Computed values

Formula	Case	Functional	Remark	Result
V_O with added H near the a-HfO₂/a-Al₂O₃ interface	within non-crystalline Al₂O₃, 0.9 Å from interface no. 1	TASK	one site in one model; the passivant doesn't stay bonded at the defect; a nearby site is lower; a lower state of another sort isn't counted; includes a wider rearrangement of the stack; its depth differs with its charge; the same calculation in HSE06 missed its lab check	thermodynamic transition level ε(+3/+1) relative to the valence band maximum of amorphous HfO₂ 1.63 eV
oxygen interstitial close to the amorphous HfO₂/amorphous SiO₂ interface	within amorphous HfO₂, 3.4 Å off interface 2, attached to 2 O in charge state q = +2, to 4 Hf in charge state q = -2	HISS	one site in one model; a metastable level in HSE06; the same calculation in HSE06 missed its lab check	thermodynamic transition level ε(0/-1) relative to the valence band maximum of amorphous HfO₂ 3.26 eV